{"compound": "Si(100)-(2×1) fully terminated by H–Si–Si–NH2 dimers, all oriented the same way along the row", "system": "reaction N-H* + SiH3(NiPr2) → N-SiH3* + HNiPr2 (first ligand exchange), 1.18 nm² cell", "method": "r2SCAN+rVV10", "remark": "this method missed its lab check on barriers", "activation barrier (from the adsorbed state) [eV]": 0.81, "transition-state energy (relative to the separated reactants) [eV]": 0.36, "reverse barrier (from the adsorbed products) [eV]": 1.22, "overall barrier (largest rise from any state to a later one, desorption included) [eV]": 0.81}
{"compound": "amorphous La2Si2O7", "system": "reaction Si-O + H2 → Si-H + H-O of one molecule with one Si-O bond, at one 1.63 Å bond picked as typical, with the attacked Si bonded to 4 O, and the leaving O to 1 Si and 2 La at angles of 103° and 134° to the bond", "method": "PBE0-D3(BJ) on r2SCAN+rVV10 geometries", "remark": "barely checked against measurements; a learned potential made the glass; other bonds change too; probably about 0.2 eV too low, to judge by coupled cluster on molecules; the search is unsure in glasses with a metal; the highest of 2 saddles; includes the molecule's move from another atom, where it may react more easily", "activation barrier (from the molecule's lowest state beside the bond) [eV]": 1.94}
{"compound": "Ge(100)-(2×1), with one OH and one H on each dimer, and every OH on the same side of the row", "system": "reaction O-H* + AlMe2(OiPr) → O-AlMe(OiPr)* + CH4 (first ligand exchange), 1.28 nm² cell", "method": "RPBE//r2SCAN+rVV10", "remark": "r2SCAN+rVV10 missed its lab check on barriers", "activation barrier (from the adsorbed state) [eV]": 0.70, "transition-state energy (relative to the separated reactants) [eV]": 0.35, "reverse barrier (from the adsorbed products) [eV]": 1.38}
{"compound": "α-cristobalite SiO2(101) surface with 4.9 single silanol groups/nm²", "system": "reaction O-SiH2(NHtBu)* + HCOOH → O-SiH2(O2CH)* + tBuNH2 (co-reactant's ligand exchange; following O-H* + SiH2(NHtBu)2 → O-SiH2(NHtBu)* + tBuNH2; the grafted Si is bonded to one O of the surface), 1.63 nm² cell", "method": "RPBE//r2SCAN+rVV10", "remark": "r2SCAN+rVV10 missed its lab check on barriers; a barrierless path may exist; a higher saddle may lie on the way; a lower path may exist; the saddle covers only a later part of the step", "activation barrier (from the adsorbed state) [eV]": 0.33, "transition-state energy (relative to the separated reactants) [eV]": 0.15, "overall barrier (largest rise from any state to a later one, desorption included) [eV]": 0.33}
{"compound": "amorphous Zn2SiO4", "system": "reaction Si-O + NH3 → Si-NH2 + H-O of one molecule with one Si-O bond, mean over 3 typical bonds", "method": "PBE0-D3(BJ) on r2SCAN+rVV10 geometries", "remark": "barely checked against measurements; a learned potential made the glass; probably about 0.2 eV too low, to judge by coupled cluster on molecules; the search is unsure in glasses with a metal; at some sites the attacked bond doesn't fully break; includes the molecule's move from another atom, where it may react more easily; at some sites a higher saddle may lie on the way", "activation barrier (from the molecule's lowest state beside the bond) [eV]": 1.58}
{"compound": "bare monoclinic WO3(001)", "system": "ligand transfer O* + CCl4 → O-CCl3* + Cl*, which hands Cl to a top W atom (originally bonded to 5 O), 1.08 nm² cell", "method": "RPBE//r2SCAN+rVV10", "remark": "not checked against measurements; the saddle may be that of another motion", "activation barrier (from the adsorbed state) [eV]": 1.29, "transition-state energy (relative to the separated reactants) [eV]": 1.82, "reverse barrier [eV]": 0.93, "overall barrier (largest rise from any state to a later one) [eV]": 1.82}
{"compound": "hydroxylated α-Al2O3(0001) (15.3 bridging OH nm⁻²)", "system": "reaction O-WF5* + H2O → O-WF4(OH)* + HF (co-reactant's ligand exchange; following O-H* + WF6 → O-WF5* + HF; the grafted W is bonded to one O of the surface), 1.37 nm² cell", "method": "rev-vdW-DF2//r2SCAN+rVV10", "remark": "r2SCAN+rVV10 missed its lab check on barriers", "activation barrier (from the adsorbed state) [eV]": 0.93, "transition-state energy (relative to the separated reactants) [eV]": 0.26}
{"compound": "HfO2(-111) (monoclinic, fluorinated surface, 18.3 F/nm²)", "system": "ligand transfer F* + Htfac → tfac* + HF (tfac = trifluoroacetylacetonate), which hands tfac to a top Hf atom (originally bonded to 5 F and 3 O), 1.31 nm² cell", "method": "RPBE//r2SCAN+rVV10", "remark": "r2SCAN+rVV10 missed its lab check on barriers; the barrier may be largely the molecule's release from another site; the starting site has a lower form; the surface is metastable, as it has a lower form", "activation barrier (from the adsorbed state) [eV]": 1.86, "transition-state energy (relative to the separated reactants) [eV]": 2.39, "reverse barrier (from the adsorbed products) [eV]": 0.03}
{"compound": "non-crystalline Si4O5N2", "system": "reaction Si-O + HBr → Si-Br + H-O of one molecule with one Si-O bond, at the bond with the lowest transition state found", "method": "r2SCAN on r2SCAN+rVV10 geometries", "remark": "barely checked against measurements; a learned potential made the glass; probably about 0.2 eV too low, to judge by coupled cluster on molecules", "activation barrier (from the molecule's lowest state beside the bond) [eV]": 0.36}
{"compound": "otherwise clean InAs(001) with the β2(2×4) reconstruction", "system": "reaction H2(g) + CH3* → H* + CH4(g) (exchange with a surface group; the molecule's H atom bonds to the surface group's C atom, and the rest of the molecule stays on the surface) at a surface In atom at the trench's edge, a neighbouring As bears H, 2.96 nm² cell", "method": "r2SCAN+rVV10", "remark": "not checked against measurements", "activation barrier (from the adsorbed state) [eV]": 1.34, "transition-state energy (relative to the separated reactants) [eV]": 1.25, "reverse barrier (from the adsorbed products) [eV]": 1.45, "overall barrier (largest rise from any state to a later one, desorption included) [eV]": 1.34}
{"compound": "porous organosilicate glass (SiCOH) with two methyl groups to three Si (modelled as Si27C18O45H54)", "system": "reaction Si-CH3 + H2S → Si-SH + CH4 of one molecule with one Si-CH3 bond, at the bond with the lowest transition state found", "method": "PBE0-D3(BJ) on r2SCAN+rVV10 geometries", "remark": "barely checked against measurements; the glass is a bond-switching model; probably about 0.2 eV too low, to judge by coupled cluster on molecules", "activation barrier (from the molecule's lowest state beside the bond) [eV]": 2.47}
{"compound": "biaxially strained GaAs(110) (−3.0% in plane, otherwise clean)", "system": "reaction H* + H* → H2(g) (recombinative desorption) at two bonded surface atoms (Ga-H and As-H), 1.27 nm² cell", "method": "rev-vdW-DF2//r2SCAN+rVV10", "remark": "r2SCAN+rVV10 missed its lab check on barriers; a higher saddle may lie on the way", "activation barrier [eV]": 1.23, "reverse barrier (from the adsorbed products) [eV]": 1.32}
{"compound": "hydroxylated MgO(111), with 13.1 bridging OH per nm²", "system": "etch step *Mg + *OH + HCl(g) + H2O(g) → *Mg-Cl + H2O(g) + H2O(g) (HCl turning OH into H2O, with H2O as the proton's relay), 0.91 nm² cell", "method": "r2SCAN+rVV10", "remark": "not checked against measurements; a higher saddle may lie on the way; a lower path may exist; the saddle covers only a later part of the step; the saddle may be that of another motion", "activation barrier (from an intermediate) [eV]": 0.98, "transition-state energy (relative to the separated reactants) [eV]": -0.85, "overall barrier (largest rise from any state to a later one, desorption included) [eV]": 1.47}
{"compound": "(0001) surface of β-Si3N4 terminated by F (6.0 nm⁻²) and NH (6.0 nm⁻²)", "system": "etch step (*N)2(*NH)SiF + HF(g) + H2O(g) → (*N)(*NH)SiF2 + *NH + H2O(g) (HF breaking the Si-N back bond (to *N), with H2O as the proton's relay), 1.50 nm² cell", "method": "HSE06-D3(BJ)//r2SCAN+rVV10 with a CCSD(T) cluster correction", "remark": "r2SCAN+rVV10 missed its lab check on barriers", "activation barrier (from the adsorbed state) [eV]": 1.48, "transition-state energy (relative to the separated reactants) [eV]": 0.66, "reverse barrier (from the adsorbed products) [eV]": 0.87}
{"compound": "4H-SiC(0001) slab whose top-layer Si atoms are each capped with a single H", "system": "etch step (*C)3Si• + C2F6(g) → (*C)3SiF + CF3(CF2)(g) (the dangling bond taking F from C2F6), 0.98 nm² cell", "method": "HSE06-D3(BJ)//r2SCAN+rVV10 with a ωB97M-V cluster correction", "remark": "r2SCAN+rVV10 missed its lab check on barriers; on the hexagonally stacked one of this polytype's two terraces; semilocal DFT tends to lower or remove radicals' barriers", "activation barrier (from the adsorbed state) [eV]": 1.17, "transition-state energy (relative to the separated reactants) [eV]": 1.00, "reverse barrier (from the adsorbed products) [eV]": 2.59, "overall barrier (largest rise from any state to a later one, desorption included) [eV]": 1.17}
{"compound": "Si0.5Ge0.5(100)-(2×1), with one H on each dimer atom", "system": "etch step (*Si)SiH3 → *SiH + SiH2(g) (SiH2 leaving; once the site has reacted with 2 H2), at the Si that starts bonded to H at 1.48, H at 1.49, H at 1.49 and Si at 2.35 Å, whose 1.48 Å bond breaks, whose 2.35 Å bond breaks, 1.22 nm² cell", "method": "HSE06-D3(BJ)//r2SCAN+rVV10 with a CCSD(T) cluster correction", "remark": "r2SCAN+rVV10 missed its lab check on barriers; a lower path may exist; may include the relief of strain in an etched pit; no saddle was found; one random arrangement of the alloy", "activation barrier [eV]": 2.66}
{"compound": "H-terminated InN(0001) apart from the reaction site", "system": "reaction NH3(g) + Cl* → NH2* + HCl(g) (exchange with a surface group; the molecule's H atom bonds to the surface group's Cl atom, and the rest of the molecule stays on the surface) at a surface In atom, H on three top atoms in four, a neighbouring In bears H, 1.30 nm² cell", "method": "ωB97M-V//r2SCAN+rVV10", "remark": "not checked against measurements; a lower path may exist; no saddle was found", "activation barrier (from the adsorbed state) [eV]": 2.65}
{"compound": "bare W(110)", "system": "reaction SiH3(NiPr2) → SiH3* + NiPr2* (dissociative adsorption), 1.13 nm² cell", "method": "r2SCAN+rVV10", "remark": "this method missed its lab check on barriers", "activation barrier (from the adsorbed state) [eV]": 0.54, "transition-state energy (relative to the separated reactants) [eV]": -3.14, "reverse barrier [eV]": 0.22}
{"compound": "non-crystalline Al2SiO5", "system": "reaction Al-O + HCl → Al-Cl + H-O of one molecule with one Al-O bond, at the bond with the lowest transition state found", "method": "r2SCAN on r2SCAN+rVV10 geometries", "remark": "barely checked against measurements; a learned potential made the glass; probably about 0.2 eV too low, to judge by coupled cluster on molecules; the search is unsure in glasses with a metal; the molecule may have easier ways to react", "activation barrier (from the molecule's lowest state beside the bond) [eV]": 0.35}
{"compound": "InF3(01-12)", "system": "ligand transfer F* + BBr3 → Br* + BFBr2, which hands Br to a top In atom (originally bonded to 6 F), 1.17 nm² cell", "method": "RPBE//r2SCAN+rVV10", "remark": "r2SCAN+rVV10 missed its lab check on barriers; no saddle was found", "activation barrier (from the adsorbed state) [eV]": -0.28}
{"compound": "bare m-ZrO2(-111)", "system": "reaction N2H4 → NHNH2* + H* (dissociative adsorption), 1.33 nm² cell", "method": "rev-vdW-DF2//r2SCAN+rVV10", "remark": "r2SCAN+rVV10 missed its lab check on barriers; a higher saddle may lie on the way", "activation barrier (from the adsorbed state) [eV]": 0.97, "transition-state energy (relative to the separated reactants) [eV]": -0.84, "reverse barrier [eV]": 0.15}
{"compound": "otherwise clean InP(110) surface", "system": "reaction H2(g) + CH3* → H* + CH4(g) (exchange with a surface group; the molecule's H atom bonds to the surface group's C atom, and the rest of the molecule stays on the surface) at a surface In atom, a neighbouring P bears H, 1.47 nm² cell", "method": "RPBE//r2SCAN+rVV10", "remark": "not checked against measurements", "activation barrier (from the adsorbed state) [eV]": 1.36, "transition-state energy (relative to the separated reactants) [eV]": 1.42, "reverse barrier (from the adsorbed products) [eV]": 1.54, "overall barrier (largest rise from any state to a later one, desorption included) [eV]": 1.42}
{"compound": "Pd(111) with 1.0 Cl per nm² on its terrace", "system": "etch step *Pd + *Cl → PdCl(g) (the Pd is an adatom, and takes Cl from the terrace), 1.05 nm² cell", "method": "RPBE//r2SCAN+rVV10", "remark": "not checked against measurements; its electronic state is in doubt; the saddle may be that of another motion", "activation barrier [eV]": 0.09, "reverse barrier (from the adsorbed products) [eV]": 0.06}
{"compound": "β-PbF2(111)", "system": "ligand transfer F* + AlCl(CH3)2 → Cl* + AlF(CH3)2, which hands Cl to a top Pb atom (originally bonded to 7 F), 1.35 nm² cell", "method": "HSE06-D3(BJ)//r2SCAN+rVV10", "remark": "r2SCAN+rVV10 missed its lab check on barriers; may include a rearrangement of the surface; no saddle was found; the barrier may be largely the molecule's release from another site", "activation barrier (from the adsorbed state) [eV]": 1.64}